Calculated properties

Crystal; Space group; Theory; Remark; net magnetic moment μ [μB per atom]
Al2Ge2O7; C2/c, monoclinic; HSE06 hybrid DFT; -; 0.00
MgHg6; R-3; r2SCAN meta-GGA; -; 0.00
Tl3AsS3; P2_13, cubic; r²SCAN+rVV10; -; 0.00
Na3Li2Cu3Ti4O12; C2/m; r²SCANh; -; 0.00
HgGeSe3; C222_1, orthorhombic; r²SCAN+rVV10; -; 0.00
Li7N2H; R-3m, rhombohedral; r²SCAN+rVV10; -; 0.00
Li19Cu2Zn3Si8; R3m, rhombohedral; r2SCAN meta-GGA; -; 0.00
Fe5CoB2; Pmmn, orthorhombic; r2SCAN meta-GGA; -; 1.75
Hf3TaBe4Ge4; P-3m1; r2SCAN meta-GGA; -; 0.00
orthorhombic Ga2Se3; Imm2; vdW-DF-cx; -; 0.00
Na2BiTiNb3O4F16; P1, triclinic; r²SCANh; -; 0.00
Ni9In7Se4; R-3m, rhombohedral; r²SCAN+rVV10; the magnetic order is undecided; 0.04